First-principles data

α-cristobalite SiO2(101) with 4.9 single Si-OH groups per nm², reaction O-H* + SiMe3(OEt) → O-SiMe2(OEt)* + CH4 (first ligand exchange), surface supercell of 1.63 nm² / r²SCAN+rVV10 (remark: not checked against measurements) / E_ads of the unreacted molecule (negative = bound) -0.87 eV / net reaction energy including product desorption, from separated reactants to separated products -1.99 eV / energy of the adsorbed products relative to the separated reactants, before desorption -2.17 eV / product desorption energy 0.18 eV
Si(111), with one H on each top Si atom, etch step (*Si)SiHF2 + HCl(g) → *SiH + SiHClF2(g) (HCl breaking the last Si-Si back bond), 1.15 nm² cell / r²SCAN+rVV10 (remark: not checked against measurements) / adsorption energy ΔE_ads of the unreacted species (more negative = more strongly bound) -0.20 eV / reaction energy ΔE_r (free reactants → free products) -0.86 eV / reaction energy before product desorption (relative to isolated reactants) -1.04 eV / desorption energy of the gas-phase product 0.18 eV